Formula; Space group; Theory; 5s orbital population per Sn atom (occupied states); Mean energy of the filled tin 5s states measured from the Fermi level [eV]; 5p orbital population per Sn atom (occupied states); Mean energy of the filled tin 5p states measured from the Fermi level [eV]
Ca2Cu4GaSn3; P-4m2; r2SCAN; 1.6; -7.60; 3.5; -2.73